[LDA] cubic LaNi4Cu in F-43m: near-Fermi-level density of states (DOS, window half-width ≈ 0.4 eV) = 1.007 states/eV per atom
[r2SCAN+D3(BJ)] SrAg2SiSSe3 in P1, neutral Se vacancy (site 3 of 3), 32-atom cell: computed max. energy gap near EF = 1.299 eV, computed energy gap between occupied and unoccupied states = 1.299 eV
[r2SCAN+SOC] tetragonal Mo6PtNi in P4/mmm, substitutional rhenium on the molybdenum site (Re_Mo) (next to 8 Mo and 4 Ni), substituted fraction x = 1/24 (remark: doubtful: it includes the strain energy of another functional's geometry): substitution energy = -0.44 eV
[PBEsol] Ba2AuO2Br in R-3m, neutral Br vacancy, 24-atom cell, from the pure elements: formation enthalpy = 4.21 eV
[HSE06] tetragonal Sc8Ta (001) surface in I4/mmm, 9.0 Å thick layer: computed electronic band gap = 0.00 eV
[PBEsol] rhombohedral Au4AgZn2Al in R-3m, neutral gold-site vacancy (V_Au) (8-fold site), 32-atom simulation cell: near-Fermi-level density of states (DOS, window half-width ≈ 0.4 eV) = 0.281 states/eV per atom
[MACE-MPA-0 (machine-learned potential)] Sc2Fe3Al in P63/mmc, Ta substituting for Sc, 1 in 12: substitution energy = 0.31 eV
[r²SCAN] orthorhombic Rh3AuZn4 in Pmmm, substitutional lithium on the zinc site (Li_Zn) (next to 4 Au and 4 Rh), substituted fraction x = 1/16: lattice parameter along the a axis = 3.104 Å, unit-cell edge length b = 4.192 Å, unit cell dimension c = 8.413 Å, mean dopant–neighbour distance over the 8 closest atoms = 2.591 Å, ΔV/V (per-atom volumes) = -0.636 %
[HSE06] cubic Fe11Si5 in Pm-3m, substitutional manganese on the iron site (Mn_Fe) (next to 3 Fe and 5 Si), substituted fraction x = 1/22: near-Fermi-level density of states (DOS, window half-width ≈ 0.4 eV) = 0.368 states/eV per atom, DOS spin polarization near EF = -31.73 %, total spin magnetic moment of the cell = 50.9 Bohr magnetons, maximum local spin moment = 3.173 Bohr magnetons
[LDA] Ga3AlAs4 in P3m1, Te substituting for As (site 6 of 8), 1 in 24: computed max. energy gap near EF = 0.263 eV, computed energy gap between occupied and unoccupied states = 0.000 eV; vs expt.: Ga0.75Al0.25As (alloy, F-43m): band gap = 1.81 eV (film, 300 K, direct, reflectivity)
[r²SCAN] hexagonal AuAg in P-6m2: atomic volume = 17.4 Å3/atom
[optB86b-vdW] Ti3W4, film with its surfaces parallel to the (0001) planes, thickness ≈ 13 Å, indexed as {111} in the underlying cubic cell, Re substituted for the outermost W: work function Φ = 4.92 eV